At the r2SCAN+SOC level, Ta4WC5 (space group I4/mmm, no. 139) (remark: doubtful: it includes the strain energy of another functional's geometry) shows an E_form of -0.53 eV/atom. According to DFT (r2SCAN), Hf2GaC (space group R-3m, no. 166) has an E_form of -0.85 eV/atom. According to DFT (PBEsol), Nb4Pd3Pt9 (space group Cm, no. 8) has an E_form of -0.65 eV/atom. According to DFT (r2SCAN), Mg3Se2Te (space group Cc, no. 9) has an E_form of -1.32 eV/atom. According to AM05, Cd2GeAs4 (space group Pnma, no. 62) (remark: doubtful: it includes the strain energy of another functional's geometry) has an E_form of -0.05 eV/atom. At the DFT (PBEsol) level, Sr2AgCuO4 (space group P4/mmm, no. 123) shows an E_form of -1.71 eV/atom. At the DFT (r2SCAN) level, Pd8AuIn2 (space group Immm, no. 71) shows an E_form of -0.32 eV/atom. According to MACE-MPA-0 (machine-learned potential), CaPtPdIn (space group F-43m, no. 216) has an E_form of -0.69 eV/atom. According to rev-vdW-DF2, a sheet of Hf3SnSe6Te2 (space group Cm) (1 layer) (remark: doubtful: it includes the strain energy of another functional's geometry) has an E_form of -0.91 eV/atom. According to PET-OMAD-S (machine-learned potential), LaCuHf2N4 (space group Cmcm, no. 63) has an E_form of -1.37 eV/atom. According to DFT (r2SCAN), SrSnO2 (space group Pmmn, no. 59) has an E_form of -2.18 eV/atom. According to hybrid DFT (HSE06), Zn3SnSe4 (space group I-42m, no. 121) has an E_form of -0.61 eV/atom.